Simulation summary

compound	functional	energy from the start [eV]
Si: the Si(001) surface with 2 Sn and 1 H added, structure 1c7173	r²SCAN	-0.72
Al2O3: the α-Al2O3(0001) surface with 1 F, 1 O and 1 H added, structure 7c530d	PBEsol	-1.51
Ru(0001) surface with 1 Cu, 1 O and 1 H atoms added (configuration 452065)	PBEsol	-2.06
SiC: 4H-SiC with 1 C and 1 N added, and 2 Si removed, structure bcf83d	r²SCAN	-0.75
HfO2: monoclinic HfO2 with 1 Si and 2 H added, and 1 Hf and 1 O removed, in charge state −2, structure de002d	PBEsol	-2.19
GaN: GaN with 1 C, 1 Mg and 1 H added, and 1 Ga and 2 N removed, structure 6a992a	PBEsol	-1.58
WS2: monolayer WS2 with 1 Au, 1 P and 1 W added, and 2 S removed, structure a56819	PBEsol	-0.16
SiO2: α-quartz with 1 F, 1 N and 3 H added, in charge state −1, structure 103639	PBEsol	-0.03
Ge: the Ge(001) surface with 3 P and 3 H added, structure c9de33	PBEsol	-0.14